Calculated properties

Cs2MoBr5I in I4mm by MACE-MPA-0 (machine-learned potential) -> volume 39.1 Å^3/atom